First-principles data

LDA predicts that C₂TaTi(1 1 0) in No. 123 (6.6 Å thick film) has a DOS near E_F (about ±0.2 eV) of 0.276 states/eV per atom.
GGA-PBEsol predicts that Zn at the B position (site 3 of 5) in As₃B₅GaP₃ in No. 156 (substituted fraction x = 1/15) has a ΔE_sub of 0.49 eV.
GGA-PBEsol predicts that Pd at the Co position in Heusler Co₂SnTi (substituted fraction x = 1/16) has an a-axis length of 6.030 Å, an average distance from the dopant site to its 8 nearest neighbors of 2.666 Å and a relative variation of the volume per atom of 1.349 %.
GGA-PBEsol gives Bi at the Ti position in Ba₂O₆SnTi in No. 225 (substituted fraction x = 1/4) (remark: doubtful) a total magnetization of the cell of 0.923 Bohr magnetons and a max. atomic spin moment m_s of 0.195 Bohr magnetons.
HSE06@PBE gives MoO₆W in No. 99 a calculated VBM–CBM gap of 1.78 eV.
r²SCAN+D3(BJ) predicts that a nanosheet of BiSbSe₃ in No. 160 (2 monolayers) (remark: doubtful) has an E_vac − E_CBM of 4.90 eV.
GGA-PBE predicts that Zn at the In position in a sheet of Ga₃InSe₄ (substituted fraction x = 1/4) (remark: doubtful) has a vacuum work function of 5.43 eV.
r²SCAN predicts that a neutral Sn-on-Si antisite defect in Ge₄SiSn₃ in No. 8 (-0.5% biaxial strain in the (112̄0) plane of the ordered structure, 32-atom supercell, referenced to the pure elements) (remark: doubtful: it includes the strain energy of another functional's geometry) has a formation energy of -0.53 eV.
HSE predicts that SrAlSnH in P3m1 has a calculated VBM–CBM gap of 1.04 eV.
GGA-PBEsol predicts that AlIn₃N₃Sb in No. 25 has a DOS near E_F (about ±0.4 eV) of 0.148 states/eV per atom.
r²SCAN predicts that Ge at the Al position (next to 3 Ni) in Al₄CuNi in No. 156 (substituted fraction x = 1/16) has an a-axis length of 2.762 Å, a unit-cell parameter c of 12.54 Å, an average distance from the dopant site to its 3 nearest neighbors of 2.451 Å and a relative variation of the volume per atom of 0.196 %.
GGA-PBEsol gives aluminum antimonide(1 0 0) in No. 119 (5.4 Å thick film) a vacuum work function of 4.27 eV. When AlSb (zincblende, F-43m) is measured, the work function is 4.86 eV.
GGA-PBEsol gives Ga₂N₅Sc₃ in No. 12 a separation of the closest pair of atoms of 2.126 Å.
GGA-PBEsol gives As at the Sn position in CGeSiSn in No. 156 (substituted fraction x = 1/9) a ΔE_sub of 1.50 eV.
r²SCAN gives platinum dialuminide(1 0 0) in No. 140 (6.1 Å thick film) a vacuum work function of 3.81 eV.
LDA predicts that Si at the Ga position in IGZO in No. 160 (substituted fraction x = 1/4) has a ΔE_sub of -1.09 eV.
LDA predicts that a neutral C interstitial in Cu in Fm-3m (27-atom cell) has a maximum atomic displacement in the host lattice of 0.107 Å.
GGA-PBEsol predicts that Co₅Fe in No. 8 has a volume of 10.5 Å^3/atom.
PET-OMAD-S (machine-learned potential) gives the (101) surface of Re2B in I4/mcm (7.0 Å film) a surface energy of 3.37 J/m^2.
r²SCAN gives AlN₂Sc(0 1 0) in No. 33 (13.7 Å thick film) a surface energy of 1.90 J/m^2.
r²SCAN predicts that a sheet of 6R-TaS2 in R3m (1 layer) has a calculated VBM–CBM gap of 0.00 eV.
PET-OMat-S (machine-learned potential) predicts that a sheet of TiW2Se3Te3 (remark: doubtful: the cell and its end members may not have kept one structure) has a mixing energy relative to isostructural TiSeTe and WSeTe sheets of 18.01 meV per atom.
HSE06@PBE gives the (001) surface of Sr2PdO3 in Immm (6.4 Å film) an E_vac − E_CBM of 2.13 eV.
GGA-PBE predicts that GeMoSi in No. 107 has an a-axis length of 3.276 Å, a unit-cell parameter c of 8.079 Å, a volumetric mass density of 7.535 g/cm3, a mean NN distance of 2.635 Å and a separation of the closest pair of atoms of 2.632 Å.
GGA-PBEsol predicts that S at the N position (site 3 of 3) in Al₅GaN₃P₃ in No. 8 (substituted fraction x = 1/9) (remark: doubtful) has a total magnetization of the cell of 0.085 Bohr magnetons and a max. atomic spin moment m_s of 0.002 Bohr magnetons.
GGA-PBEsol predicts that a neutral Co vacancy in CoNiSi₄ in No. 123 (24 atoms/cell) has a DOS near E_F (about ±0.4 eV) of 0.230 states/eV per atom.
PBE+D3(BJ) predicts that Ag₂BiLi₄Pb(112̄0) in No. 160 (4.7 Å thick film) has a DOS near E_F (about ±0.2 eV) of 0.358 states/eV per atom.
HSE06@PBE gives a nanosheet of MoSe₄W in No. 51 (4 monolayers) an E_vac − E_CBM of 3.66 eV.
GGA-PBEsol predicts that HfO₈TiZr₂ in No. 121 (remark: doubtful: the cell and its end members may not have kept one structure) has an excess enthalpy over a mechanical mixture of I4̄2m HfZr₃O₈ and I4̄2m HfTi₃O₈ of -21.70 meV per atom.
GGA-PBEsol predicts that the (100) surface of VCoAg in Imm2 (6.0 Å film) (remark: doubtful) has a vacuum work function of 4.32 eV.
GGA-PBEsol gives the (100) surface of Fe2PtPd in I4/mmm (7.6 Å film) a mean NN distance of 2.591 Å, a film thickness (nucleus to nucleus) of 5.810 Å and a separation of the closest pair of atoms of 2.576 Å.
SevenNet-0+D3(BJ) (machine-learned potential) gives bulk Janus 3R-MoSSe a formation energy of -0.88 eV atom⁻¹.